Calculated properties

ScBN2 (Pmn21) by DFT-LDA => formation enthalpy -1.62 eV atom⁻¹